Simulation summary

compound  case  functional  remark  activation energy relative to the separately adsorbed reactants [eV]
MoO2Br2 + B → MoO2Br + BBr reaction with all species adsorbed on Mo(110)  -  r²SCAN+rVV10//rev-vdW-DF2  the same calculation in rev-vdW-DF2 missed its lab check  1.10
reaction Rh(cod)(Cp)* + O* → Rh(cyclo[CCHCHCHCH])(cod)* + OH* on Rh(111)  cod: 1,5-cyclooctadiene  optB88-vdW//rev-vdW-DF2  the same calculation in rev-vdW-DF2 missed its lab check  1.18